First-principles data

[PBEsol] Cu1 Pd1 Sr2 in R3m, no. 160, -1% biaxial strain in the (11-20) plane: volume = 30.6 Å³/atom
[BEEF-vdW] Cd5 Mg1 S6 in Cm, no. 8, -3.6% biaxial strain in the (010) plane: volume = 25.0 Å³/atom